Calculated properties

| crystal | space group | theory | calculated maximum gap around the Fermi energy [eV] | calculated highest occupied to lowest unoccupied eigenvalue gap [eV] |
|---|---|---|---|---|
| CdMgO5Zn3 | Cm | SCAN | 1.135 | 1.135 |